Calculations on a Be dopant on a Sn site in rutile tin(IV) oxide with DD-RSH-CAM yield a zero-phonon line for hole capture in charge state +1 of 2.17 eV, a reorganisation energy λ for hole capture by a centre of charge +1 of 2.72 eV, a mean phonon energy of the q → q + 1 hole-capture transition with q = +1 of 42 meV, a lower bound on the Huang–Rhys factor S for hole capture in charge state +1 of 65.0 and a classical hole capture barrier from the configuration coordinate diagram (initial charge +1) of 0.03 eV.